Task: estimate the HSE06 on r2SCAN geometries result for an O atom (bonded to 1 Ga and 2 Zn; 1.89 Å from the defect) at an O vacancy (charge +2; the missing O was bonded to 2 Ga and 1 Zn; nearest metals Ga at 1.9 Å, Zn at 1.9 Å, Ga at 2.0 Å, Zn at 3.2 Å and Zn at 3.3 Å) in melt-quenched amorphous InGaZnO4 (quench rate 3 K/ps) (remark: such values missed their lab check; a learned potential made the glass; the sign means little, as η is near 1).
Answer: quadrupole coupling C_Q of ¹⁷O 5.03 MHz